At the DD-PBE0 on HSE06 geometries level, a Ni atom occupying an Y lattice site (NiY) in cubic Y₂O₃ in No. 206 (charge -1, spin 1, on the Y site with 6 O at a mean 2.28 Å, about S6 symmetry, nucleus: Y with 6 O at 2.22 to 2.36 Å, 3.97 Å from the atom with the most spin, mean of 6 alike) (remark: hardly checked against measurements for such a metal; the isotropic part lacks core polarization) shows an isotropic ⁸⁹Y hyperfine coupling a of -0.38 MHz and an axial ⁸⁹Y hyperfine coupling b (A∥ = a + 2b) of -0.08 MHz.